First-principles data

Within PBE+U, Pb3Cr2O7 [Cmc21] is found to have a theoretical E_CBM − E_VBM over the mesh k-points only (may exceed the true Eg, taken as 0 if below 0.1 eV) of 0.59 eV.